Computed values

## ordered InP0.25As0.75 (No. 160), neutral vacant P site, vs. pure elements, 32 atoms/cell
PBEsol results
defect formation energy: 2.21 eV

## VInC2 (No. 160), P dopant on a C site (next to 1 In and 3 V), 7.14% P-doped
r2SCAN results
remark: doubtful: the moment doesn't fit the electron count, so bands are partly filled on this k-mesh
total spin magnetic moment of the cell: 0.552 μB
largest on-site spin moment: 0.117 μB

## TiSi, (100) film, about 11 Å thick, with Zr for the outermost Ti
PBE results
workfunction: 3.59 eV

## ordered Ga0.8Al0.2Sb (11-20) (No. 160), slab thickness = 8.7 Å
PBE0 results
computed minimum vertical band gap: 2.222 eV
measured: Ga0.8Al0.2Sb (alloy, F-43m): band gap = 0.94 eV (300 K, cast ingot, p-type 8.6e17 to 2.8e18 cm-3, optical)

## ordered Ta0.5Nb0.5Sb (100) (No. 44), slab thickness = 7.3 Å
LDA results
workfunction: 4.65 eV

## wurtzite BP
PBE results
a-axis lattice constant: 3.198 angstrom
lattice constant c: 5.304 angstrom

## SnSi2Ge3 (No. 44)
SCAN results
remark: doubtful: it includes the strain energy of another functional's geometry
formation energy per atom: 0.07 eV/atom

## NbTi2N3 (No. 2), neutral vacant N site (site 3 of 4), vs. pure elements, 24 atoms/cell
MACE-MPA-0 (machine-learned potential) results
defect formation energy: 1.70 eV